(100)-oriented LaPdAuGe$_{2}$ surface (P4/nmm), d$_{slab}$ = 6.6 Å
functional: PET-MAD-S 1.6 (machine-learned potential)
γ$_{surf}$: 1.1 J/m²